Crystal  Method  Remark  Reaction enthalpy at 298 K [kJ/mol]
gas-phase reaction Al(nPr)3 → AlH(nPr)2 + propene  r²SCAN-D4//PBE0-D3(BJ)  not checked against measurements  116.4
the gas-phase reaction SiBr2Cl2 → SiBr2Cl + Cl  r²SCAN-D4//PBE0-D3(BJ)  not checked against measurements  429.4